formula, case, theory, remark, result
Mg-doped tetragonal (P42/nmc) Hf0.5Zr0.5O2 with Mg on 3.12% of cation sites and compensating vacancies on 1.56% of O sites, "epitaxially strained to the (111) plane of the polar phase at 0% biaxial strain, in its own lowest-energy orientation, single Zr16Hf15MgO63 SQS", r2SCAN+rVV10, -, volume per cation site 33.20 Å³; mean in-plane stress (positive if tensile) 0.1 GPa
Yb-doped wurtzite AlN with Yb on 25% of cation sites, "unstressed, disorder represented by a single Al36Yb12N48 quasirandom cell", r2SCAN+rVV10, -, volume per cation site 23.49 Å³; c/a ratio 1.556; mean internal parameter u 0.3901
polar o-Hf0.5Zr0.5O2 with 6.25% of the cations replaced by Sc and 1.56% of the O sites left vacant as compensation, "(001) film, +2% biaxial strain, one Hf15Zr15Sc2O63 SQS", r2SCAN+rVV10, -, volume per cation site 34.46 Å³; mean polar displacement of the anions from their fluorite sites 0.252 Å; mean in-plane stress (positive if tensile) 8.2 GPa
Ta-substituted orthorhombic Pca2_1 ZrO2 (Ta on 12.5% of cation sites) compensated by vacancies on 3.12% of cation sites, "fully relaxed, one Zr27Ta4O64 SQS, lowest unconstrained polarization switching pathway found for 32 f.u.", r2SCAN+rVV10, -, volume per cation site (at the transition state) 33.88 Å³; calculated band gap (at the transition state) 4.28 eV
polar orthorhombic (Pca21) ZrO2 with Ca on 3.12% of the cation sites and compensating vacancies on 1.56% of the O sites, "(001) film at +2% biaxial strain, one quasi-random Zr31CaO63 cell", r2SCAN+rVV10, -, volume per cation site 35.03 Å³; mean polar displacement of the anions from their fluorite sites 0.252 Å; mean in-plane stress (positive if tensile) 7.7 GPa
layered hexagonal (held flat) GaN with Zn on 4.17% of the cation sites and Nb on 2.08% of the cation sites, "stress-free, one quasi-random Ga45Zn2NbN48 cell", r2SCAN+rVV10, -, volume per cation site 22.36 Å³; c/a ratio 1.427
wurtzite GaN with La on 33.3% of the cation sites, "(0001) film at +1% biaxial strain, one quasi-random Ga32La16N48 cell", r2SCAN+rVV10, -, volume per cation site 28.43 Å³; c/a ratio 1.577; mean internal parameter u 0.3849; mean in-plane stress (positive if tensile) 1.8 GPa
polar orthorhombic (Pca21) HfO2 with Y on 6.25% of the cation sites and Nb on 6.25% of the cation sites, "(001) film at 0% biaxial strain, one quasi-random Hf28Y2Nb2O64 cell", r2SCAN+rVV10, -, volume per cation site 33.32 Å³; mean polar displacement of the anions from their fluorite sites 0.285 Å; mean in-plane stress (positive if tensile) 0.0 GPa
yttrium- and gallium-doped Pca2_1 Hf0.5Zr0.5O2 with the two dopants on 3.12% and 3.12% of the cation sites respectively and 1.56% of the O sites vacant for charge compensation, "zero pressure, single Hf15Zr15YGaO63 SQS realization, uniform (no nucleation or domain walls) switching via Pbcm with through-plane O displacement past the cations", r2SCAN+rVV10, -, volume per cation site (at the transition state) 32.80 Å³; calculated band gap (at the transition state) 3.85 eV
non-polar orthorhombic (Pbcn) HfO2 with Ba on 3.12% of the cation sites and compensating vacancies on 1.56% of the O sites, "clamped to the polar phase's (001) plane at 0% biaxial strain, in its own lowest orientation, one quasi-random Hf31BaO63 cell", r2SCAN+rVV10, -, volume per cation site 36.96 Å³; mean in-plane stress (positive if tensile) 4.2 GPa
"calcium- and hafnium-codoped wurtzite Al0.67Sc0.33N, with 2.08% and 2.08% of cation sites occupied, respectively", "unstressed, disorder represented by a single Al30Sc16HfCaN48 quasirandom cell", r2SCAN+rVV10, -, volume per cation site 23.41 Å³; c/a ratio 1.520; mean internal parameter u 0.3973
polar orthorhombic (Pca21) HfO2 with Mn on 3.12% of the cation sites and compensating vacancies on 1.56% of the O sites, "stress-free, one quasi-random Hf31MnO63 cell, uniform polarization reversal with the polar and spacer layers swapping roles", r2SCAN+rVV10, another path to the same state is lower, volume per cation site (at the transition state) 35.22 Å³; calculated band gap (at the transition state) 1.96 eV